Computed values

[r2SCAN+U, with HSE06's ε∞] monoclinic Ca2CrVO6 (P21/c): highest Γ-point phonon frequency including LO–TO splitting = 793 cm^-1, highest principal index of refraction = 2.49
[r2SCAN+U, with HSE06's ε∞] monoclinic Na2NiTiO4 (P2/c): highest Γ-point phonon frequency including LO–TO splitting = 701 cm^-1, static birefringence Δn(0) = 2.80
[r2SCAN+U, with HSE06's ε∞] trigonal Be18Al3CrO24 (P-31m): highest Γ-point phonon frequency including LO–TO splitting = 1098 cm^-1, width of the negative-permittivity region between 770 and 1250 cm⁻¹ = 248 cm^-1
[r2SCAN, with HSE06's ε∞] orthorhombic MnSiN2 (Pna21): highest Γ-point phonon frequency including LO–TO splitting = 1002 cm^-1
[r2SCAN+U, with HSE06's ε∞] monoclinic BaLaNiNbO6 (P21/m): highest Γ-point phonon frequency including LO–TO splitting = 802 cm^-1
[r2SCAN+U, with HSE06's ε∞] rhombohedral NpWO6 (R-3): highest Γ-point phonon frequency including LO–TO splitting = 943 cm^-1, highest principal index of refraction = 2.52
[r2SCAN, with HSE06's ε∞] TlGdTi2O6 (Cmc21): highest Γ-point phonon frequency including LO–TO splitting = 854 cm^-1
[r2SCAN+U, with PBEsol+U's ε∞] monoclinic Mn4Ti3Ge2O18 (C2/m): highest Γ-point phonon frequency including LO–TO splitting = 815 cm^-1, static birefringence Δn(0) = 2.46
[r2SCAN+U, with HSE06's ε∞] NiTa2O6 (P42/mnm): highest Γ-point phonon frequency including LO–TO splitting = 886 cm^-1, static birefringence Δn(0) = 0.54
[r2SCAN+U, with HSE06's ε∞] Cr2MoO6 (P42/mnm): highest Γ-point phonon frequency including LO–TO splitting = 811 cm^-1
[r2SCAN, with HSE06's ε∞] Ba4NiO5 (P4/nmm): highest Γ-point phonon frequency including LO–TO splitting = 512 cm^-1, width of the negative-permittivity region between 30 and 330 cm⁻¹ = 148 cm^-1
[r2SCAN+U, with HSE06's ε∞] tetragonal MnTa2O6 (P42/mnm): highest Γ-point phonon frequency including LO–TO splitting = 882 cm^-1, static birefringence Δn(0) = 0.47
[r2SCAN, with HSE06's ε∞] Gd2TiO5 (Pnma): highest Γ-point phonon frequency including LO–TO splitting = 881 cm^-1, static birefringence Δn(0) = 0.62
[r2SCAN+U, with HSE06's ε∞] cubic BaSrMn2O6 (Fm-3m): highest Γ-point phonon frequency including LO–TO splitting = 730 cm^-1, highest principal index of refraction = 2.82
[r2SCAN, with PBEsol+U's ε∞] orthorhombic KUS3 (Pnma): highest Γ-point phonon frequency including LO–TO splitting = 415 cm^-1
[r2SCAN+U, with HSE06's ε∞] monoclinic Na14Cu7Ti5Sn2O28 (C2/m): highest Γ-point phonon frequency including LO–TO splitting = 678 cm^-1, static birefringence Δn(0) = 2.56
[r2SCAN+U, with HSE06's ε∞] monoclinic MnV5O12 (C2): highest Γ-point phonon frequency including LO–TO splitting = 878 cm^-1, highest principal index of refraction = 2.87
[r2SCAN+U, with HSE06's ε∞] CuZnTiO4 (Imma): highest Γ-point phonon frequency including LO–TO splitting = 698 cm^-1, static birefringence Δn(0) = 7.77
[r2SCAN, with HSE06's ε∞] monoclinic Sr2Ru3O8 (C2/m): highest Γ-point phonon frequency including LO–TO splitting = 688 cm^-1, static birefringence Δn(0) = 0.8
[r2SCAN, with HSE06's ε∞] triclinic Ba3NbO6 (P1): highest Γ-point phonon frequency including LO–TO splitting = 746 cm^-1
[r2SCAN+U, with PBEsol+U's ε∞] monoclinic FeTi6TaO16 (C2/m): highest Γ-point phonon frequency including LO–TO splitting = 845 cm^-1, static birefringence Δn(0) = 5.69
[r2SCAN, with HSE06's ε∞] monoclinic Gd2O3 (C2/m): highest Γ-point phonon frequency including LO–TO splitting = 616 cm^-1
[r2SCAN+rVV10, with HSE06's ε∞] orthorhombic MgMnS2 (Pmn21): highest Γ-point phonon frequency including LO–TO splitting = 428 cm^-1
[r2SCAN+U, with HSE06's ε∞] triclinic MgFeP2O7 (P-1): highest Γ-point phonon frequency including LO–TO splitting = 1249 cm^-1, 1/ε∞ − 1/ε_0 = 0.219
[r2SCAN+U, with HSE06's ε∞] monoclinic CrNbO4 (C2/m): highest Γ-point phonon frequency including LO–TO splitting = 1001 cm^-1, static birefringence Δn(0) = 1.19
[r2SCAN, with HSE06's ε∞] CaMgMn2O4 (Pc): highest Γ-point phonon frequency including LO–TO splitting = 628 cm^-1
[r2SCAN+U, with HSE06's ε∞] hexagonal GdFeO3 (P63cm): highest Γ-point phonon frequency including LO–TO splitting = 725 cm^-1
[r2SCAN, with HSE06's ε∞] Gd2Ti2O7 pyrochlore: highest Γ-point phonon frequency including LO–TO splitting = 768 cm^-1
[r2SCAN+U, with HSE06's ε∞] rhombohedral SrMn(CO3)2 (R-3): highest Γ-point phonon frequency including LO–TO splitting = 1561 cm^-1, 1/ε∞ − 1/ε_0 = 0.277
[r2SCAN+U, with HSE06's ε∞] orthorhombic Mn2TiO6 (Pnnm): highest Γ-point phonon frequency including LO–TO splitting = 822 cm^-1, static birefringence Δn(0) = 1.10
[r2SCAN+U, with HSE06's ε∞] monoclinic Fe2TiO5 (Cc): highest Γ-point phonon frequency including LO–TO splitting = 842 cm^-1, highest principal index of refraction = 2.41
[r2SCAN+U, with HSE06's ε∞] monoclinic FeVO4 (C2/m): highest Γ-point phonon frequency including LO–TO splitting = 1044 cm^-1